Simulation summary

RPBE gives bulk diffusion of Pd in Ru (remark: the same calculation in r2SCAN missed its lab check) a ΔE_sub of Pd relative to the most stable Pd state there of 0.00 eV and a relative energy of the substitutional Pd–vacancy pair on Ru sites, referenced to the most stable Pd state there of 2.44 eV.
RPBE predicts that Pd diffusion along the Rh(111)/Ti-terminated TiN(111) coincidence interface (lattices matched 16:13 by surface cells, in-plane rotation 13.9°, TiN lattice strained to fit by -0.4% and -0.4%) (remark: the same calculation in r2SCAN missed its lab check; an idealized interface) has a ΔE_sub of Pd relative to the most stable Pd state there of 0.00 eV.